Computed values

Crystal, Space group, Case, Functional, Remark, Result
bare W(110), -, "reaction Hf(MeCp)2Me(OMe) → Hf(MeCp)2(OMe)* + Me* (Hf(MeCp)2Me(OMe) = methoxo(methyl)bis(methylcyclopentadienyl)hafnium) at a full inhibitor layer of (dimethylamino)trimethylsilane (bound by SiMe3(NMe2) → SiC5H14N* + ½ H2; 2.0 per nm²), less one molecule per cell,, 1.48 nm² cell, gas at 10 Pa", transition-state theory on r2SCAN+rVV10, "not checked against measurements; from a constrained structure, not a true saddle; the product can fall back, so it assumes a further step that takes 1 s; with estimated vibrations", "log10 of the net rate per site in s⁻¹, ignoring competing reactions (150 °C) 3.8; log10 of the net rate per site in s⁻¹, ignoring competing reactions (250 °C) 3.4; log10 of the net rate per site in s⁻¹, ignoring competing reactions (350 °C) 2.2"
SiO2-on-silicon system with (110) substrate orientation, -, O atom (bonded to 2 Si at 1.59 to 1.72 Å with an angle of 131°; 2.3 Å from the defect's centre; 1.2 Å into the amorphous SiO2 from the interface) at interstitial H (charge -1; 0.1 Å into the Si from the interface) in a stack, PBEsol ΔSCF on HSE06 geometries, atoms' shifts narrowly missed their lab check; one small model of the interface, core-level O 1s binding-energy shift (relative to the mean line inside the amorphous SiO2 without the defect) -2.14 eV; initial-state part of the O 1s shift (relative to the mean line inside the amorphous SiO2 without the defect) -1.04 eV; final-state (screening) part of the O 1s shift (relative to the mean line inside the amorphous SiO2 without the defect) -1.10 eV
In2O3 (amorphous), -, "In atom (bonded to 5 O; 2.34 Å from the defect) at an O vacancy (charge +2; the missing O was bonded to 4 In; nearest metals In at 2.2 Å, In at 2.3 Å, In at 2.3 Å, In at 2.7 Å and In at 3.6 Å)", HSE06 on r2SCAN geometries, "such values missed their lab check, which had only other elements; a learned potential made the glass; includes a lasting rearrangement of the glass", quadrupole coupling C_Q of ¹¹⁵In -399 MHz
CH3CH2C(O)CHCHC* on Rh(211), -, -, rev-vdW-DF2, -, net Bader charge on the adsorbate -0.71 e; work function change on adsorption (one adsorbate per 1.07 nm²) -0.48 eV; highest harmonic wavenumber of the adsorbate 3068 cm-1
V_O defect in the interface region of a-HfO2 on a-InGaZn4O7, -, "0.2 Å into the amorphous HfO2 from interface 1, total charge 0, reaction: the O vacancy + H2 → 2 H on its cations", HSE06 + transition-state theory with a kT/h prefactor, "one path at one site in one model; more than one step, with one saddle converged; not checked against measurements", log10 of the zero-point-corrected forward rate per second (at 125 °C) 7.7; log10 of the zero-point-corrected forward rate per second (at 400 °C) 10.1; log10 of the zero-point-corrected reverse rate per second (at 125 °C) -12.7; log10 of the zero-point-corrected reverse rate per second (at 400 °C) -2.0
rhombohedral Be17Hf2, "R-3m, #166", DFT-r2SCAN optimised crystal structure, r2SCAN+SOC + Boltzmann transport with a constant mean free path, the same calculation in r2SCAN missed its lab check, apparent carrier density from the size of the mean Hall coefficient at 295 K 2.15 ×10²² cm⁻³; Hall mobility at 295 K per nm of mean free path 1.58 cm²/(V s)
bilayer of α-In2Se3 (fourfold side down) on α-In2Se3 (fourfold side up) in AcBbA AbBcA stacking, -, "under -2% biaxial strain, stacking listed bottom to top, anions in uppercase", r2SCAN+rVV10, "not checked against measurements; a layer's own planes slip at some shifts, so it may keep its form only by symmetry", energy relative to AcBbA BcCaB stacking 82.18 meV per unit cell; interlayer spacing between the facing atomic planes 3.887 Å
"polar orthorhombic Hf0.5Zr0.5O2 (Pca2₁) with N on 3.12% of anion sites, charge-compensated by vacancies on 1.56% of O sites", -, "0 GPa, one Hf16Zr16O61N2 quasirandom supercell, spatially uniform +P to −P switching, tetragonal pathway", r2SCAN+rVV10, not checked against measurements, "switching barrier 49.5 meV per formula unit; energy of the reversed state relative to the start, with the dopants left in place 12.2 meV per formula unit; spontaneous polarization (half the charge switched along c) 49.4 μC/cm²"
SF4 on clean Ir(111), -, "undissociated, 0.98 molecules/nm²", vdW-DF2, "the same calculation in r2SCAN+rVV10 missed its lab check; at best metastable, as a reacted form is lower in r2SCAN+rVV10", adsorption energy (negative if bound) -0.14 eV
alpha-Al2O3, -, "C_O center, charge -1, spin 1/2, about C2 symmetry, nucleus: O with 4 Al at 1.86 to 1.94 Å, 2.9 Å from the atom with the most spin, mean of 2 alike", DD-PBE0 on HSE06 geometries, -, isotropic ¹⁷O hyperfine coupling a -10.6 MHz; axial ¹⁷O hyperfine coupling b (A∥ = a + 2b) -2.56 MHz; quadrupole coupling eQVzz/h of ¹⁷O 2.23 MHz; net spin on the atom (in its Voronoi cell) 0.016 electrons
"hydroxylated (101) surface of α-cristobalite SiO2, 4.9 OH nm⁻², all single silanols", -, "reaction O-AlMe(OiPr)* + H → O-Al(OiPr)* + CH4 (ligand's removal by a hydrogen atom; following O-H* + AlMe2(OiPr) → O-AlMe(OiPr)* + CH4; the grafted Al is bonded to one O and one OH of the surface), slab model with a 1.63 nm² lateral cell", transition-state theory on RPBE//r2SCAN+rVV10, not checked against measurements, "log10 of the rate of crossing the barrier in s⁻¹ (from the gas at 1 Torr, per free site, 100 °C) -8.3; log10 of the rate of crossing the barrier in s⁻¹ (from the gas at 1 Torr, per free site, 200 °C) -5.7; log10 of the rate of crossing the barrier in s⁻¹ (from the gas at 1 Torr, per free site, 300 °C) -4.0; log10 of the rate of crossing the barrier in s⁻¹ (from the gas at 1 Torr, per free site, 400 °C) -2.8"
cubic Al, "Fm-3m, #225", "randomly distributed P_Al substitutional defects, defect-to-lattice-site ratio 5.8:100, frozen ions, orientationally averaged", LDA + Kubo-Greenwood on PBEsol geometries, not checked against measurements, residual resistivity 11.3 μΩ cm; residual resistivity per defect concentration 2.0 μΩ cm per % of sites